Calculations on TaRuCu2 in I4/mmm with PET-MAD-S 1.6 (machine-learned potential) (remark: without LO-TO splitting) yield a highest-frequency Γ mode without LO–TO splitting of 236 1/cm.
Calculations on Cu7Ag2 in C2/m, #12 with EAM (force field) (remark: without LO-TO splitting) yield a highest-frequency Γ mode without LO–TO splitting of 258 1/cm.
With PET-OMat-S (machine-learned potential), we obtain for Ni3CoSc4 in P4/mmm, #123 (remark: without LO-TO splitting) a highest-frequency Γ mode without LO–TO splitting of 278 1/cm.
Calculations on MgGeN2 in I-42d with PET-OMAD-S (machine-learned potential) (remark: without LO-TO splitting) yield a highest-frequency Γ mode without LO–TO splitting of 726 1/cm.
Calculations on Cu4Au in I4/mmm, #139 with EAM (force field) (remark: doubtful: it relaxed to a cell whose proportions differ from the given one's by over 8%; without LO-TO splitting) yield a highest-frequency Γ mode without LO–TO splitting of 256 1/cm.
Calculations on ZrYPSe in R3m, #160 with PET-OMat-S (machine-learned potential) (remark: without LO-TO splitting) yield a highest-frequency Γ mode without LO–TO splitting of 355 1/cm.
Calculations on InNiPdY in F-43m, #216 with MACE-MPA-0 (machine-learned potential) (remark: without LO-TO splitting) yield a highest-frequency Γ mode without LO–TO splitting of 160 1/cm.
Calculations on BaYZn2Ge2 in P-3m1 with PBEsol (remark: without LO-TO splitting) yield a highest-frequency Γ mode without LO–TO splitting of 242 1/cm.
Calculations on Cr2Ta2C3 in C2/m with PET-OMat-S (machine-learned potential) (remark: without LO-TO splitting) yield a highest-frequency Γ mode without LO–TO splitting of 730 1/cm.
Calculations on NiY2Si2 in C2/m, #12 with SevenNet-l3i5 (machine-learned potential) (remark: without LO-TO splitting) yield a highest-frequency Γ mode without LO–TO splitting of 320 1/cm.
Calculations on Cu4Ag2Ni in I4mm, #107 with PBEsol (remark: without LO-TO splitting) yield a highest-frequency Γ mode without LO–TO splitting of 261 1/cm.
With r2SCAN, we obtain for AlMnSi in P4/nmm, #129 (remark: doubtful; without LO-TO splitting) a highest-frequency Γ mode without LO–TO splitting of 421 1/cm.
With PBEsol, we obtain for Al2AuMg8 in Immm, #71 (remark: without LO-TO splitting) a highest-frequency Γ mode without LO–TO splitting of 300 1/cm.
Calculations on RhClI2 in C2/m, #12 with rVV10 (remark: without LO-TO splitting) yield a highest-frequency Γ mode without LO–TO splitting of 253 1/cm.
With SevenNet-l3i5 (machine-learned potential), we obtain for RuNiBaGe2 in I-4m2, #119 (remark: doubtful: it relaxed to a cell whose proportions differ from the given one's by over 8%; without LO-TO splitting) a highest-frequency Γ mode without LO–TO splitting of 281 1/cm.
Calculations on Cu5NiPt4 in C2/m, #12 with EAM (force field) (remark: without LO-TO splitting) yield a highest-frequency Γ mode without LO–TO splitting of 254 1/cm.